Simulation summary

Within GGA-PBEsol, Cd3In in R-3m (remark: doubtful: it relaxed to a cell whose proportions differ from the given one's by over 8%) is found to have an elastic constant C13 of 52.91 GPa, an elastic constant C33 of 72.70 GPa, an elastic constant C44 of 16.61 GPa, a Poisson's ratio (Hill) of 0.396, a polycrystalline longitudinal sound velocity of 2.988 km s⁻¹ and a speed of sound (shear waves, polycrystal) of 1.238 km s⁻¹.
YScAlN3 in P3m1 was studied in GGA-PBE, where its elastic constant C13 equals 86.79 GPa, its elastic constant C33 equals 410.6 GPa and its elastic constant C44 equals 112.7 GPa.